Calculations on AuCNaO3 (Pnma, #62) with r²SCAN yield an electronic contribution to the dielectric constant from r2SCAN of 3.99.

Calculations on CuLi3O3 (P42/mnm, #136) with r²SCAN yield an electronic contribution to the dielectric constant from r2SCAN of 4.51.

With r²SCAN, we obtain for CaO6Pb2Sr (Pmn21, #31) an electronic contribution to the dielectric constant from r2SCAN of 5.58.

Calculations on tetragonal Na3PS4 (P-421c) with r²SCAN yield an electronic contribution to the dielectric constant from r2SCAN of 3.94.

With r²SCAN, we obtain for claudetite (As2O3) (P21/c) an electronic contribution to the dielectric constant from r2SCAN of 3.82.

With r²SCAN, we obtain for F4HgPd (I4/mcm, #140) an electronic contribution to the dielectric constant from r2SCAN of 3.77.

Calculations on MoO3 (P4/ncc, #130) with r²SCAN yield an electronic contribution to the dielectric constant from r2SCAN of 7.38. Experiment gives MoO3 (Pnma) an electronic permittivity of 5.7.

With r²SCAN, we obtain for tetragonal FLaO (P4/nmm, #129) an electronic contribution to the dielectric constant from r2SCAN of 3.37.

Calculations on K2S3 (Cmc21) with r²SCAN yield an electronic contribution to the dielectric constant from r2SCAN of 3.81.

With r²SCAN, we obtain for Be3KNa2Sb3 (P-62m, #189) an electronic contribution to the dielectric constant from r2SCAN of 7.48.

Calculations on Al5B11Ca4O28 (P2, #3) with r²SCAN yield an electronic contribution to the dielectric constant from r2SCAN of 2.98.

With r²SCAN, we obtain for CsLi3Cl4 (I-4m2) an electronic contribution to the dielectric constant from r2SCAN of 2.55.